- zinc telluride: HSE06 calculated direct band gap 2.155 eV, harmonic average of the effective mass of holes over crystal directions 0.232 m₀ [experiment: band gap = 2.2 eV (sphalerite), hole mass = 0.6 m_e (300 K)]
- rhombohedral AlBiO3 [R3c], -2.4% [11-20] uniaxial strain: r²SCAN calculated direct band gap 3.304 eV